Simulation summary

MgMnSn [P4/nmm], spins ferromagnetic
functional: r2SCAN meta-GGA
magnetic moment: 1.1 μ_B/atom

MoVTe4 [P-3m1], +1% biaxial strain in the (0001) plane
functional: rev-vdW-DF2
magnetic moment: 0.1 μ_B/atom